According to r2SCAN, V_F^× (2-fold site) in K2NaCdF6 (I4/m) (30-atom cell) (remark: doubtful: the average over energy may be far from the value at the Fermi level itself, and can even change the other way) has a mean density of states in a window of roughly ±0.4 eV centred on EF of 0.477 states/eV per atom.

According to HSE06, Ca3Pd9B2Sn (P-3m1) has a mean density of states in a window of roughly ±0.4 eV centred on EF of 0.262 states/eV per atom.

According to TASK, the (010) facet of InSb2Se (P-1) (14.0 Å film) has a calculated band gap of 1.30 eV.

At the HSE03 level, Ba_Sr in ordered SrPt2Ga0.5Al1.5 (C222) (1 in 6) shows a mean density of states in a window of roughly ±0.4 eV centred on EF of 0.417 states/eV per atom.

At the r2SCAN+SOC level, La_Sc^× (site 2 of 2) in LaYSc6 (P-6m2) (24-atom cell, from the pure elements) (remark: doubtful: it includes the strain energy of another functional's geometry) shows an E_form of 0.04 eV.

According to r2SCAN, Re_Hf in cotunnite HfO2 (1 in 8) (remark: doubtful: differences from other cells or methods may come from unequal k-meshes, smearings or other settings) has a highest spin magnetic moment among all atomic sites of 1.656 Bohr magnetons.

According to r2SCAN+rVV10, the (100) facet of BaIrNiSi2 (I-4m2) (8.0 Å film) has a WF of 3.24 eV.

At the PET-OMat-S (machine-learned potential) level, SrCo2GeN (Cmcm) shows a K0 of 114 GPa.

According to mBEEF, a (001) film of Ta4Au (about 11 Å thick ({110} on the underlying cubic axes), with Nb for the outermost Ta) has a calculated band gap of 0.00 eV.

According to optB88-vdW, the (100) facet of NbZnGa (P4/nmm) (9.2 Å film) has a mean density of states in a window of roughly ±0.2 eV centred on EF of 0.590 states/eV per atom.

According to v2-sregTM, ordered KFeAl0.5Ga0.5H6 (C2) has a me* of 1.38 m_e.

At the B1WC level, GaAl4As2Sb3 (R3m) shows a calculated maximum gap around the Fermi energy of 1.017 eV and a calculated occupied-unoccupied gap of 1.017 eV.

At the PET-OMat-S (machine-learned potential) level, the (010) surface of MgCd2SSe2 (Immm) (11.0 Å film) shows a surface formation energy of 0.24 J/m^2.

According to HSE06, Cu3NbS3Se (R3m) has a calculated maximum gap around the Fermi energy of 2.498 eV and a calculated occupied-unoccupied gap of 2.498 eV.

According to PBEsol, Ti8PbO9 (R3m) (close pair) has a mean density of states in a window of roughly ±0.4 eV centred on EF of 0.300 states/eV per atom and an energy change ΔE on forming the pair from isolated defects of 0.139 eV.

According to PBEsol, a neutral Te-on-As antisite (site 2 of 2) in La6BiAs3Te2 (P-1) (36-atom cell, from the pure elements) has an E_form of -0.01 eV.

At the HSE06 level, Er_Al (site 2 of 5) in Ga3Al5N7P (P3m1) (1 in 15) shows a calculated occupied-unoccupied gap of 0.000 eV.

According to LDA, a neutral Ga vacancy (site 5 of 8) in Ga8PAs4Sb3 (Cm) (32-atom cell) (remark: doubtful) has a total spin moment per cell of 0.009 Bohr magnetons and a highest spin magnetic moment among all atomic sites of 0.001 Bohr magnetons.

According to r2SCAN, the (010) facet of Na5InO4 (Pmmn) (3.8 Å film) has a surface formation energy of 0.86 J/m^2.

According to TASK, N_i^× in La5Ru2Zn (Fmmm) (32-atom cell) has a mean density of states in a window of roughly ±0.4 eV centred on EF of 0.720 states/eV per atom.

According to PBEsol, V_Ag^× (14-fold site) in BaAg6P2 (P4/mmm) (36-atom cell) (remark: doubtful) has a mean density of states in a window of roughly ±0.4 eV centred on EF of 0.307 states/eV per atom.

At the r2SCAN level, S_Br in Cs2MoBr6 (Fm-3m) (1 in 24) (remark: doubtful: the cells may differ in a second way, such as a distortion that only some of them made, so their differences needn't come from the stated change) shows a substitutional energy of 0.58 eV.

At the vdW-DF2 level, Al_Si (site 2 of 2) in Mg3Y2Si3N8 (Pm) (1 in 6) (remark: doubtful: it includes the strain energy of another functional's geometry) shows a substitutional energy of 0.10 eV.

At the optB86b-vdW level, SrLaPd2As2 (Imm2) shows a mean density of states in a window of roughly ±0.4 eV centred on EF of 0.386 states/eV per atom.